Calculated properties

Crystal	Space group	System	Theory	Calculated minimum vertical band gap [eV]	experiment
Mg$_2$ZnCd$_2$O$_5$	Imm2, No. 44	-	DFT-r2SCAN	1.149	-
Sn$_3$S$_2$Se$_4$	P3m1, No. 156	-	DFT-HSE06	1.423	-
Mg$_2$Zn$_3$O$_5$	Cm, No. 8	-	r2SCAN0	4.403	Zn0.6Mg0.4O (alloy, wurtzite, P63mc): optical gap = 4.35 eV (film, 298 K, approximate, excitonic absorption edge, barrier layers, optical transmittance)
Sr$_3$Sn$_2$O$_7$	Cmmm, No. 65	-	r2SCAN+rVV10	2.959	-
Cd4BeTe5	R3m	-1% uniaxial strain along [0001]	DFT-HSE06	1.795	-
Zn$_5$CdTe$_6$	P31m, No. 157	-	r2SCAN+D3(BJ)-ATM+SOC	1.434	-
In$_2$GaTeSe$_2$	P3m1, No. 156	+1.6% [11$\bar{2}$0] uniaxial strain, lateral dimensions fixed	HISS	0.941	-
CaPbTe$_2$	R$\bar{3}$m, No. 166	-	DD-r2SCANH	2.271	-